Computed values

compound & space group & theory & heat of formation [eV atom⁻¹] \\
\hline
AlMg$_{14}$Y & Amm2 & r2SCAN meta-GGA & -0.02 \\
YPd2Zn2 & I4/mmm & r2SCAN meta-GGA & -0.65 \\
In$_{3}$Sr$_{4}$Zn & P4/mmm & r2SCAN meta-GGA & -0.45 \\
CuIn$_{2}$Pd$_{4}$Y & R$\bar{3}$m & r2SCAN meta-GGA & -0.61 \\
IrRh$_{5}$V$_{6}$ & C2/m & r2SCAN meta-GGA & -0.45 \\
CdSeF6 & R-3 & r2SCAN meta-GGA & -1.94 \\
BaPt2ZnAl & I-4m2 & r2SCAN meta-GGA & -0.84 \\
Y2Hf2Ir3 & R-3m & r2SCAN meta-GGA & -0.96 \\
AgBr$_{4}$MgNa & Imma & r2SCAN+rVV10 & -1.33 \\
AuCa$_{2}$Ge$_{4}$Ni$_{3}$ & P$\bar{4}$m2 & r2SCAN meta-GGA & -0.50 \\
In$_{4}$LaPt$_{2}$Sr & Amm2 & r2SCAN meta-GGA & -0.84 \\
ZrCo2Ge2 & I4/mmm & r2SCAN meta-GGA & -0.42 \\